We ran rev-vdW-DF2 on the step AlI<sub>3</sub>* + CuI* → AlI<sub>4</sub>* + Cu* on θ-CuAl<sub>2</sub>(101) terminated by Al/Cu (remark: further bonds break past the saddle) and found that its breaking Cu-I bond distance at the TS is 4.20 Å, its length of the forming Al-I bond in the transition state is 3.23 Å, its absolute value of the transition-state imaginary frequency, frozen slab is 34 cm-1, its net QTAIM charge on the adsorbate in the transition state is -2.24 e and its zero-point energy contribution to the forward activation barrier is -0.01 eV.